{"compound": "stillwellite-type SrBPO5", "method": "r2SCAN", "remark": "signs depend on the cell's orientation", "piezoelectric constant d11 [pC/N]": 1.9, "piezoelectric constant d14 [pC/N]": -1.9}
{"compound": "orthorhombic ZrSrO3", "space_group": "Pnma, #62", "method": "r2SCAN", "highest polar longitudinal optical phonon frequency [1/cm]": 708}